Simulation summary

Task: estimate the DFT (r2SCAN) result for an O atom (bonded to 1 In, 2 Ga and 1 Zn at 1.88 to 2.22 Å) in amorphous In-Ga-Zn oxide (In:Ga:Zn = 1:2:1) (defect-free, quenched sample 8) (remark: such values missed their lab check; a learned potential made the glass).
Answer: ¹⁷O quadrupolar coupling constant C_Q 2.26 MHz and EFG asymmetry parameter η 0.23

Q: What does DFT (r2SCAN) give for an O atom (bonded to 3 In at 2.07 to 2.11 Å) in amorphous In-Zn-O with In:Zn = 2:1 (defect-free, quenched sample 4) (remark: such values missed their lab check; a learned potential made the glass)?
A: The ¹⁷O quadrupolar coupling constant C_Q is 5.20 MHz and the EFG asymmetry parameter η is 0.31.